Compound & Method & Remark & Activation energy from the adsorbed reactant [eV] \\
\hline
reaction Ru(C2H5)Cp(CO)* → Ru(C2H5)(CO)* + (Cp)* on Ru(0001) & optB88-vdW//rev-vdW-DF2 & the same calculation in rev-vdW-DF2 missed its lab check; DFT didn't follow the whole path & 0.51 \\